According to HSE, the (101) surface of RhCu2Al3 [P4/mmm] (11.4 Å film) has a work function of 4.32 eV. At the rev-vdW-DF2 level, a neutral missing As atom (v(As)) in Li3As [P63/mmc] (As-rich case, periodic cell with 24 atoms) (remark: doubtful: it includes the strain energy of another functional's geometry) shows a formation energy of 3.72 eV. At the TASK level, a neutral missing Te atom (v(Te)) (site 3 of 3) in WMo2Te6 [P-6m2] (36-atom supercell) shows a calculated widest gap near the Fermi level of 0.355 eV and a calculated gap between filled and empty levels of 0.355 eV. At the GGA-PBEsol level, ZrV3Ni8Ga4 [Pm-3m] shows a density of states within about 0.4 eV of the Fermi level of 0.876 states/eV per atom and an energy of mixing from VNi2Ga and ZrNi2Ga in the Fm-3m structure of 6.903 meV/atom. At the HSE level, Pd on the Ag site (Pd(Ag)) in La4AgZn3 [P4/mmm] (sublattice concentration 1/4) shows a substitution energy of -1.15 eV. According to rev-vdW-DF2, SrMgCu2 [P63/mmc] has a density of states within about 0.4 eV of the Fermi level of 0.464 states/eV per atom. According to GGA-PBEsol, a neutral Rb interstitial in Rb2SeCl6 [Fm-3m] (36-atom cell) has a net spin moment of the cell of 1 μB and a largest spin moment on one atom of 0.387 μB. According to r²SCAN, Sc on the Ti site (Sc(Ti)) in TiAg4 [C2/m] (sublattice concentration 1/6) has a density of states within about 0.4 eV of the Fermi level of 0.567 states/eV per atom. At the GGA-PBEsol level, P on the O site (P(O)) (site 7 of 8) in Ca2Ru3O8 [P1] (sublattice concentration 1/16) (remark: doubtful: the moment doesn't fit the electron count, so bands are partly filled on this k-mesh) shows a density of states within about 0.4 eV of the Fermi level of 0.491 states/eV per atom, a spin polarisation near the Fermi level of 4.96 %, a net spin moment of the cell of 1.15 μB and a largest spin moment on one atom of 0.862 μB. At the GGA-PBEsol level, LiSn2Cl5 [P1] (remark: doubtful) shows a hole mass (harmonic mean over directions) of 1.022 m_e. At the mBEEF level, a (11-20)-oriented slab of ordered YAs0.5Sb0.5 (film thickness ~8 Å, plane indexed on the ordered lattice) shows an electron affinity of 3.87 eV. At the HSEsol level, the (001) surface of BeTl2GeTe4 [I-42m] (9.8 Å film) shows a calculated band gap of 0.66 eV. At the rev-vdW-DF2 level, a neutral missing Sn atom (v(Sn)) in Pb2SnBr6 [R-3m] (36-atom supercell) shows a calculated widest gap near the Fermi level of 1.097 eV and a calculated gap between filled and empty levels of 1.097 eV. At the PBEsol+DMFT level, CoAgAl2 [P-3m1] shows a largest lasting moment of a d shell in the paramagnet of 0.363 μB and a largest instantaneous moment of a d shell of 1.386 μB. At the PET-OMat-S (machine-learned potential) level, Cd2Hg4S5Te [P3] shows a shear modulus (Hill average) of 15.29 GPa, a Young's modulus (Hill average) of 41.38 GPa, an elastic constant C11 of 68.63 GPa, an elastic constant C12 of 40.10 GPa, an elastic constant C13 of 31.77 GPa and an elastic constant C33 of 78.56 GPa. According to r²SCAN, La2NTe [Cccm] has a density of states within about 0.4 eV of the Fermi level of 0.511 states/eV per atom. At the N12 level, a neutral Ti interstitial in Ti2Pd2InSb [Fdd2] (24-atom cell) (remark: doubtful: the moment doesn't fit the electron count, so bands are partly filled on this k-mesh) shows a calculated gap between filled and empty levels of 0.000 eV. At the r²SCAN level, MnSn4Te5 [I4] (remark: not the ground state) shows a volume of 31.2 Å³ per atom. At the HSEsol level, Cu4In3Sn3Bi2 [Cm] shows a calculated band gap of 0.00 eV. At the r2SCAN+SOC level, an Ag3Cu(1 1 0) slab [P4/mmm] (4.0 Å thick layer) (remark: doubtful) shows a density of states within about 0.2 eV of the Fermi level of 0.269 states/eV per atom. At the HLE16 level, Sn substituting for Te in Ga2S2Te [I41md] (1 in 6) (remark: doubtful) shows a calculated widest gap near the Fermi level of 1.276 eV. According to HSE, a CaNiPN(1 0 0) slab [P4/nmm] (5.4 Å thick layer) has a work function of 3.17 eV. According to MACE-MPA-0 (machine-learned potential), B on the O site (B(O)) in Ti6CO2 [P-31m] (sublattice concentration 1/6) has a substitution energy of 4.64 eV. At the PBEsol+DMFT level, V5Se4 [I4/m] shows a largest lasting moment of a d shell in the paramagnet of 0.373 μB and a largest instantaneous moment of a d shell of 1.940 μB. According to HSE, the (10-11) surface of HfV6Sn6 [P6/mmm] (4.1 Å film) has a density of states within about 0.2 eV of the Fermi level of 0.572 states/eV per atom. According to TASK, a neutral Br vacancy (site 1 of 2) in Cs2NbSBr5 [I4mm] (36-atom cell) has a calculated widest gap near the Fermi level of 2.028 eV and a calculated gap between filled and empty levels of 0.000 eV. At the vdW-DF level, a freestanding sheet of ScTaS4 [P2/m] (1 ML) shows an electron affinity of 5.97 eV. According to optB88-vdW, LaAu2ZnAl [F222] (remark: doubtful: it relaxed to a cell whose proportions differ from the given one's by over 8%) has a volume of 21.3 Å³ per atom. At the r²SCAN level, MgYAu2 [P4/mmm] (remark: doubtful) shows a density of states within about 0.2 eV of the Fermi level of 0.477 states/eV per atom and a mean Fermi velocity of 6.961 10⁵ m/s. According to DFT-LDA, a NbRu2RhAl2(1 1 0) slab [P4mm] (8.6 Å thick layer) has a work function of 4.85 eV. According to GGA-PBEsol, a Zr2Mo2C3(11-20) slab [R3m] (7.9 Å thick layer) has a work function of 3.48 eV. According to GGA-PBEsol, ZnIr2Sn2 [P-3m1] has a density of states within about 0.4 eV of the Fermi level of 0.421 states/eV per atom.